First-principles data

Ba4SiGeS4Se4 (Pm); MACE-MPA-0 (machine-learned potential); E<sub>f</sub> -1.5 eV per atom